Relaxed structures from a DFT study of interstitial Ni at the perfect screw dislocation in GaP (F-43m)

They can include metastable forms and reference structures, such as a clean host or a free molecule. Learned potentials proposed many of the starting structures, and made any amorphous part.

The defect in the dipole's cell (Ga288NiP288, charge +1, net moment 0.8 μB), relaxed in r2SCAN:
577
Lattice="20.4179 -18.8984 1.9269 19.8643 18.8984 -1.9277 0 0 15.4207" pbc="T T T"
Ga 28.943 9.836 -0.944
P 13.307 8.985 -0.721
P 26.705 9.091 -0.738
Ga 13.304 6.625 -0.645
Ga 15.531 9.786 -0.575
Ga 22.23 9.865 -0.55
Ga 24.448 13.037 -0.58
P 17.795 5.886 -0.481
P 24.483 5.939 -0.543
Ga 20.015 6.696 -0.466
P 20.006 9.056 -0.511
P 15.529 12.147 -0.547
P 22.223 12.227 -0.493
Ga 17.749 12.956 -0.46
Ga 17.823 3.528 -0.335
P 17.727 15.315 -0.322
Ga 19.939 16.135 -0.292
P 13.64 -0.487 0.049
Ga 15.79 0.363 -0.036
Ga 22.322 0.417 -0.038
Ga 39.148 0.384 0.016
P 19.867 18.49 -0.035
Ga 5.562 0.458 0.097
P 24.696 -3.525 0.396
Ga 13.575 -2.844 0.372
P 5.473 2.804 0.372
Ga 34.588 3.478 0.408
Ga 26.918 -2.718 0.49
Ga 28.823 0.488 0.453
P 32.365 2.654 0.575
Ga 7.699 3.552 0.612
Ga 11.348 -6.054 0.742
P 11.393 -3.735 0.663
P 7.7 5.923 0.716
P 29.225 -6.687 0.825
Ga 30.077 6.684 0.857
P 30.08 9.048 0.937
Ga 9.932 6.664 1.034
P 9.939 9.029 0.955
P 9.087 -6.701 1.068
Ga 31.448 -5.919 1.155
P 31.431 -3.534 1.235
Ga 27.824 3.663 1.225
P 27.824 5.997 1.155
Ga 12.18 9.773 1.167
Ga 25.587 9.886 1.227
P 12.239 2.676 1.299
P 14.439 5.852 1.325
P 25.588 12.253 1.3
Ga 6.767 -2.662 1.448
Ga 16.663 6.654 1.425
Ga 23.361 6.727 1.391
P 16.656 9.015 1.369
P 23.358 9.089 1.361
Ga 18.879 9.822 1.417
Ga 14.406 12.927 1.369
P 4.554 -3.497 1.514
Ga 33.666 -2.812 1.517
P 10.305 -0.552 1.507
P 25.622 2.789 1.531
Ga 14.454 3.491 1.475
P 21.139 5.918 1.469
P 18.87 12.183 1.461
Ga 21.09 12.993 1.457
P 18.946 2.739 1.629
Ga 21.157 3.558 1.613
P 21.059 15.352 1.608
P 33.538 -0.458 1.834
P 23.385 -0.386 1.943
Ga 2.194 0.42 1.922
Ga 12.444 0.352 1.852
Ga 19.019 0.386 1.911
Ga 25.559 0.42 1.874
Ga 35.777 0.358 1.926
P 16.818 -0.436 1.957
P 6.687 -0.324 2.004
P 19.222 -16.159 2.199
Ga 21.436 -15.339 2.216
P 21.33 -3.552 2.215
Ga 16.884 -2.794 2.197
P 14.671 -3.606 2.319
Ga 23.541 -2.735 2.259
P 35.731 2.707 2.287
Ga 4.359 3.583 2.311
P 21.414 -12.98 2.353
Ga 16.936 -12.249 2.394
Ga 23.636 -12.176 2.428
P 16.93 -9.886 2.448
Ga 19.154 -9.081 2.402
P 19.144 -6.718 2.356
Ga 14.681 -5.965 2.447
Ga 21.364 -5.912 2.364
P 14.709 -13.053 2.487
P 23.635 -9.812 2.458
P 25.864 -6.644 2.52
P 28.123 -3.485 2.538
Ga 10.197 -2.8 2.501
Ga 25.86 -9.007 2.589
P 8.825 2.883 2.625
Ga 31.223 3.516 2.624
Ga 12.456 -9.11 2.65
P 12.459 -6.753 2.667
Ga 28.104 -5.866 2.693
P 31.22 5.881 2.721
Ga 8.745 0.562 2.899
Ga 28.949 9.859 2.913
Ga 28.824 0.614 2.991
P 11.079 5.865 3.026
P 32.604 -6.77 3.074
Ga 7.963 -5.861 3.055
P 28.961 2.931 3.134
Ga 11.077 3.494 3.126
Ga 26.701 6.754 3.125
P 13.303 9.003 3.139
P 26.708 9.111 3.128
P 7.986 -3.484 3.218
Ga 30.344 -2.809 3.217
Ga 13.309 6.639 3.214
P 24.481 5.952 3.314
P 20.005 9.049 3.344
Ga 15.531 9.792 3.28
Ga 22.229 9.857 3.305
P 15.526 12.154 3.309
Ga 24.446 13.028 3.268
P 34.817 -3.61 3.42
Ga 24.492 3.592 3.442
P 17.79 5.875 3.376
Ga 20.012 6.688 3.39
P 22.222 12.219 3.36
Ga 17.747 12.961 3.396
Ga 37.029 -2.794 3.548
Ga 3.407 -2.724 3.498
P 15.592 2.701 3.463
Ga 17.813 3.514 3.525
P 17.723 15.322 3.537
P 22.281 2.777 3.56
Ga 19.934 16.141 3.568
P 3.266 -0.378 3.83
P 36.967 -0.437 3.792
P 26.791 -0.327 3.799
Ga 15.636 0.356 3.832
Ga 22.313 0.424 3.841
Ga 39.171 0.386 3.843
P 19.853 18.496 3.833
P 13.389 -0.458 3.927
P 20.133 -0.41 3.862
Ga 5.447 0.426 3.916
Ga 32.593 0.361 3.89
P 22.562 -16.124 4.122
P 18.005 -3.583 4.138
Ga 20.214 -2.765 4.115
Ga 18.089 -15.381 4.156
P 24.692 -3.503 4.242
Ga 13.527 -2.809 4.228
P 30.455 -0.556 4.223
P 5.485 2.796 4.228
P 18.065 -13.019 4.301
Ga 20.289 -12.209 4.288
P 20.281 -9.846 4.331
P 22.498 -6.676 4.314
Ga 18.028 -5.942 4.278
Ga 26.907 -2.674 4.318
Ga 34.602 3.499 4.274
P 24.758 -12.956 4.361
Ga 15.814 -9.108 4.392
Ga 22.506 -9.04 4.37
P 15.809 -6.748 4.36
Ga 24.724 -5.869 4.405
P 32.385 2.685 4.441
Ga 13.592 -12.262 4.458
Ga 26.983 -12.171 4.533
P 13.59 -9.906 4.53
P 26.984 -9.813 4.538
P 11.28 -3.507 4.5
Ga 7.689 3.669 4.508
Ga 11.3 -5.902 4.591
P 7.683 5.999 4.584
P 29.229 -6.706 4.674
Ga 30.075 6.688 4.709
Ga 29.221 -9.068 4.757
P 9.941 9.041 4.81
P 30.08 9.051 4.787
P 9.08 -6.671 4.93
Ga 9.936 6.678 4.887
Ga 31.491 -6.059 4.992
P 27.829 5.977 5.022
Ga 12.182 9.773 5.046
P 31.537 -3.736 5.055
Ga 27.813 3.625 5.11
Ga 25.575 9.898 5.084
P 12.226 2.629 5.185
P 14.432 5.837 5.182
P 16.655 9.012 5.222
P 23.354 9.087 5.219
P 25.573 12.254 5.161
Ga 14.409 12.922 5.235
Ga 6.785 -2.698 5.276
Ga 14.446 3.468 5.34
P 21.138 5.919 5.328
Ga 16.658 6.648 5.28
Ga 23.359 6.725 5.252
Ga 18.88 9.822 5.271
P 18.873 12.185 5.315
Ga 21.096 12.997 5.311
P 4.56 -3.512 5.362
Ga 33.72 -2.847 5.364
P 25.61 2.816 5.381
Ga 8.715 0.52 5.515
P 18.953 2.74 5.486
Ga 21.166 3.56 5.472
P 21.069 15.358 5.46
P 33.78 -0.489 5.692
Ga 25.645 0.466 5.677
P 6.576 -0.373 5.792
P 16.831 -0.439 5.763
P 23.453 -0.369 5.784
Ga 2.194 0.42 5.808
Ga 19.029 0.386 5.752
Ga 35.934 0.362 5.78
Ga 12.353 0.318 5.921
P 19.225 -16.159 6.049
Ga 16.882 -2.794 6.042
Ga 21.439 -15.344 6.067
P 14.67 -3.609 6.145
P 21.342 -3.542 6.076
Ga 23.555 -2.721 6.117
P 35.759 2.704 6.135
P 21.416 -12.983 6.206
P 19.15 -6.711 6.216
Ga 21.371 -5.904 6.221
Ga 4.357 3.583 6.151
Ga 16.943 -12.239 6.252
Ga 23.638 -12.179 6.283
P 16.935 -9.877 6.308
P 23.631 -9.818 6.312
Ga 19.159 -9.073 6.26
Ga 14.682 -5.968 6.288
P 14.718 -13.038 6.352
Ga 25.859 -9.03 6.438
P 25.852 -6.667 6.367
P 28.084 -3.527 6.355
P 8.82 2.76 6.416
Ga 12.455 -9.107 6.473
P 12.454 -6.748 6.464
Ga 28.085 -5.893 6.534
P 30.436 -0.576 6.506
Ga 31.195 3.515 6.481
Ga 10.197 -2.892 6.569
P 31.209 5.882 6.575
Ga 28.946 9.849 6.768
Ga 7.944 -5.871 6.923
Ga 30.333 -2.909 6.856
P 10.29 -0.568 6.912
P 11.065 5.863 6.877
P 32.605 -6.773 6.969
P 28.949 2.835 6.987
Ga 11.037 3.496 6.955
Ga 26.693 6.777 6.965
P 13.307 8.983 6.997
P 26.701 9.122 6.977
P 7.947 -3.509 7.104
Ga 13.304 6.624 7.069
Ga 15.532 9.785 7.137
Ga 24.449 13.036 7.133
P 17.796 5.888 7.232
P 24.485 5.951 7.173
Ga 20.017 6.697 7.247
P 20.007 9.058 7.201
Ga 22.232 9.866 7.162
P 15.53 12.146 7.168
P 22.223 12.228 7.219
P 34.818 -3.618 7.299
Ga 3.42 -2.717 7.349
P 15.616 2.708 7.324
Ga 24.505 3.59 7.319
Ga 17.75 12.955 7.252
Ga 37.027 -2.799 7.414
P 22.293 2.777 7.422
Ga 17.825 3.531 7.379
P 17.728 15.315 7.394
Ga 19.94 16.135 7.421
Ga 32.501 0.318 7.534
P 3.345 -0.367 7.694
P 20.156 -0.397 7.724
P 26.681 -0.393 7.667
P 36.974 -0.445 7.697
Ga 15.792 0.366 7.681
Ga 22.373 0.424 7.704
Ga 39.164 0.385 7.725
Ga 28.78 0.582 7.689
P 19.866 18.49 7.682
P 13.642 -0.484 7.762
Ga 5.562 0.458 7.808
P 22.558 -16.122 7.981
Ga 18.104 -15.371 8.012
P 18.003 -3.57 7.994
Ga 20.22 -2.755 7.973
Ga 20.295 -12.207 8.142
Ga 18.025 -5.933 8.134
P 24.697 -3.521 8.097
Ga 13.577 -2.84 8.084
P 5.474 2.805 8.083
Ga 34.59 3.471 8.112
P 18.074 -13.013 8.155
P 24.759 -12.954 8.219
P 20.285 -9.846 8.186
Ga 15.808 -9.099 8.248
Ga 22.508 -9.042 8.226
P 15.802 -6.736 8.216
P 22.499 -6.681 8.17
Ga 26.92 -2.724 8.184
Ga 13.582 -12.246 8.315
Ga 24.723 -5.882 8.258
P 32.363 2.635 8.26
Ga 7.699 3.553 8.322
Ga 26.979 -12.153 8.417
P 13.575 -9.878 8.385
P 26.983 -9.798 8.406
P 11.395 -3.73 8.375
P 7.699 5.924 8.427
P 29.221 -6.689 8.526
Ga 11.351 -6.048 8.453
Ga 29.225 -9.057 8.615
Ga 30.089 6.702 8.567
P 30.087 9.062 8.647
Ga 9.931 6.668 8.744
P 9.937 9.034 8.664
P 9.089 -6.691 8.78
Ga 31.453 -5.946 8.837
P 31.453 -3.571 8.875
Ga 27.848 3.723 8.93
P 27.83 6.042 8.861
Ga 12.175 9.785 8.879
Ga 25.587 9.891 8.949
P 12.237 2.679 9.01
P 14.438 5.856 9.039
P 25.589 12.256 9.017
Ga 16.662 6.657 9.136
Ga 23.363 6.732 9.107
P 16.655 9.018 9.082
P 23.358 9.093 9.075
Ga 18.878 9.824 9.129
Ga 14.398 12.933 9.08
P 4.554 -3.498 9.227
Ga 33.679 -2.813 9.212
Ga 6.767 -2.662 9.159
P 10.303 -0.551 9.216
P 25.662 2.819 9.246
Ga 14.452 3.494 9.186
P 21.141 5.921 9.183
P 18.868 12.184 9.175
Ga 21.089 12.994 9.17
P 18.952 2.742 9.341
Ga 21.165 3.561 9.328
P 21.057 15.352 9.322
P 33.557 -0.463 9.512
Ga 2.194 0.419 9.636
Ga 12.44 0.354 9.562
Ga 19.033 0.389 9.627
Ga 35.791 0.355 9.619
Ga 25.72 0.462 9.619
P 16.828 -0.432 9.67
P 23.511 -0.364 9.685
P 6.686 -0.324 9.716
P 19.225 -16.158 9.91
Ga 21.439 -15.339 9.927
P 21.359 -3.537 9.929
Ga 16.89 -2.79 9.91
P 14.676 -3.601 10.03
Ga 23.581 -2.723 9.983
P 35.727 2.702 9.994
Ga 4.359 3.583 10.022
P 21.414 -12.979 10.064
Ga 16.938 -12.249 10.103
Ga 23.636 -12.177 10.138
Ga 19.159 -9.076 10.112
P 19.154 -6.711 10.067
Ga 21.377 -5.901 10.076
P 14.71 -13.056 10.194
P 16.934 -9.883 10.158
P 23.633 -9.814 10.168
P 25.858 -6.651 10.227
Ga 14.686 -5.96 10.158
P 28.103 -3.507 10.231
Ga 10.197 -2.799 10.212
Ga 29.075 0.674 10.17
Ga 25.857 -9.012 10.299
P 8.824 2.885 10.337
Ga 31.249 3.522 10.319
Ga 12.463 -9.1 10.361
P 12.463 -6.746 10.378
Ga 28.094 -5.879 10.397
P 31.231 5.885 10.425
Ga 8.743 0.564 10.609
Ga 28.951 9.857 10.627
P 11.077 5.869 10.736
P 32.593 -6.755 10.787
Ga 7.963 -5.859 10.768
Ga 30.338 -2.859 10.803
P 28.994 2.919 10.788
Ga 11.076 3.497 10.836
P 26.712 9.102 10.848
P 7.986 -3.482 10.93
Ga 13.305 6.649 10.926
Ga 26.712 6.74 10.852
P 13.297 9.015 10.853
P 24.486 5.952 11.027
Ga 15.527 9.799 10.992
Ga 22.228 9.859 11.017
P 15.518 12.161 11.021
Ga 24.446 13.028 10.983
P 34.802 -3.605 11.135
P 17.788 5.877 11.086
Ga 20.01 6.69 11.1
P 20.004 9.051 11.055
P 22.221 12.22 11.072
Ga 17.741 12.964 11.108
Ga 3.405 -2.724 11.211
P 15.59 2.701 11.171
Ga 17.811 3.516 11.233
Ga 24.506 3.593 11.156
P 17.712 15.325 11.25
Ga 37.017 -2.793 11.259
P 22.294 2.777 11.27
Ga 19.926 16.141 11.28
P 30.484 -0.595 11.44
P 3.264 -0.378 11.544
P 36.949 -0.437 11.508
Ga 15.631 0.355 11.538
P 19.843 18.496 11.546
P 13.384 -0.458 11.635
P 20.164 -0.405 11.569
P 27.042 -0.316 11.642
Ga 5.445 0.426 11.628
Ga 22.357 0.422 11.552
Ga 32.595 0.354 11.588
Ga 39.157 0.384 11.558
P 22.562 -16.125 11.833
P 18.015 -3.579 11.848
Ga 20.228 -2.762 11.825
Ga 18.086 -15.381 11.866
Ga 13.525 -2.809 11.938
P 5.485 2.797 11.94
P 18.065 -13.019 12.011
Ga 20.289 -12.208 11.999
P 20.283 -9.844 12.042
P 22.507 -6.67 12.027
Ga 18.034 -5.939 11.989
P 24.732 -3.494 11.962
Ga 34.591 3.49 11.988
P 24.758 -12.956 12.072
Ga 15.818 -9.105 12.102
Ga 22.509 -9.037 12.081
P 15.814 -6.745 12.07
Ga 24.735 -5.864 12.118
Ga 26.968 -2.68 12.068
Ga 13.601 -12.258 12.167
Ga 26.983 -12.17 12.244
P 13.595 -9.903 12.24
P 26.984 -9.811 12.249
P 11.279 -3.507 12.21
P 32.372 2.673 12.153
Ga 7.688 3.671 12.219
Ga 11.3 -5.902 12.302
P 7.683 6.002 12.295
P 29.225 -6.699 12.385
Ga 30.076 6.667 12.42
Ga 29.22 -9.061 12.467
P 9.939 9.047 12.521
P 30.078 9.034 12.497
P 9.08 -6.673 12.642
Ga 9.936 6.683 12.598
Ga 31.478 -6.014 12.704
P 31.49 -3.685 12.749
P 27.847 5.9 12.73
Ga 27.846 3.517 12.843
Ga 12.174 9.797 12.758
Ga 25.578 9.89 12.799
Ni 29.021 -0.053 12.881
P 12.224 2.629 12.894
P 14.431 5.838 12.889
P 16.653 9.014 12.931
P 23.354 9.085 12.929
P 25.574 12.248 12.873
Ga 14.399 12.933 12.948
Ga 6.785 -2.698 12.988
Ga 14.444 3.468 13.049
P 21.137 5.918 13.035
Ga 16.656 6.649 12.989
Ga 23.358 6.723 12.962
Ga 18.878 9.823 12.981
P 18.871 12.186 13.023
Ga 21.094 12.997 13.021
P 4.56 -3.512 13.075
Ga 33.685 -2.834 13.073
P 25.613 2.793 13.093
Ga 8.715 0.521 13.227
P 18.949 2.74 13.189
Ga 21.162 3.559 13.175
P 21.067 15.359 13.168
P 33.724 -0.481 13.431
Ga 19.02 0.384 13.443
Ga 25.687 0.448 13.424
P 6.577 -0.373 13.503
P 16.824 -0.442 13.462
P 23.479 -0.377 13.503
Ga 2.187 0.42 13.52
Ga 35.893 0.353 13.497
Ga 12.351 0.317 13.63
Ga 16.879 -2.797 13.747
P 19.219 -16.16 13.76
Ga 21.435 -15.346 13.777
P 21.35 -3.543 13.786
Ga 23.568 -2.73 13.829
P 21.414 -12.985 13.917
P 19.151 -6.712 13.927
Ga 21.374 -5.905 13.933
P 14.667 -3.613 13.853
P 35.748 2.7 13.85
Ga 4.355 3.583 13.862
Ga 16.94 -12.243 13.963
Ga 23.637 -12.18 13.993
P 16.934 -9.88 14.019
P 23.63 -9.819 14.023
Ga 19.159 -9.075 13.971
Ga 14.68 -5.973 13.998
P 14.715 -13.045 14.063
Ga 25.859 -9.031 14.15
P 25.854 -6.669 14.082
P 28.097 -3.538 14.098
P 8.82 2.76 14.126
Ga 12.453 -9.115 14.183
P 12.451 -6.754 14.174
Ga 31.168 3.481 14.212
Ga 28.087 -5.896 14.256
Ga 10.196 -2.894 14.279
P 31.2 5.857 14.289
P 30.373 -0.543 14.52
Ga 7.943 -5.874 14.635
Ga 30.334 -2.869 14.604
P 10.29 -0.57 14.623
P 11.065 5.863 14.586
P 32.588 -6.741 14.687
Ga 11.038 3.497 14.665
Ga 26.705 6.735 14.668
P 7.947 -3.511 14.815
P 28.956 2.696 14.751
P 34.795 -3.607 15.01
P 15.614 2.706 15.03
Ga 24.495 3.579 15.027
Ga 37.009 -2.796 15.126
Ga 3.418 -2.715 15.059
P 22.279 2.773 15.123
Ga 32.454 0.34 15.305
P 3.345 -0.366 15.402
P 20.118 -0.406 15.415
P 26.697 -0.389 15.438
P 36.951 -0.442 15.413
P 22.555 -16.122 15.691
Ga 18.095 -15.376 15.723
P 17.993 -3.577 15.7
Ga 20.207 -2.762 15.675
Ga 18.019 -5.939 15.843
P 18.071 -13.017 15.867
P 24.759 -12.954 15.929
Ga 20.292 -12.21 15.852
P 20.283 -9.849 15.897
Ga 22.507 -9.045 15.937
P 15.796 -6.743 15.926
P 22.498 -6.684 15.882
Ga 13.573 -12.26 16.026
Ga 15.801 -9.107 15.958
Ga 24.723 -5.885 15.972
Ga 26.979 -12.152 16.128
P 13.569 -9.89 16.096
P 26.984 -9.796 16.118
Ga 29.227 -9.055 16.331
